| Formula | Case | Functional | Length of its Al-Al bond to the surface (before the kick) [Å] | ⟨d(Al-Cl)⟩ to the surface before the kick [Å] | Al–Cl distance inside the group before the recoil kick [Å] | net Bader charge on the group before the kick [e] | Bader charge on the kicked Al atom before the kick [e] | Average net atomic charge (Bader) per Al atom bonded to it before the recoil is applied [e] |
|---|---|---|---|---|---|---|---|---|
| initially bare Al(100), then modified (added Cl: 3.1 per nm²) | recoil ejection of AlCl from the surface, kick along the outward normal to the group fragment of 1 Al and 1 Cl as a whole, which has 1 Al-Al and 2 Al-Cl bonds to the surface and whose Al lies 1.87 Å below the highest atom, 1.27 nm² cell at 0 K | DFT (r2SCAN) | 2.53 | 2.27 | 2.10 | 1.00 | 1.80 | -0.22 |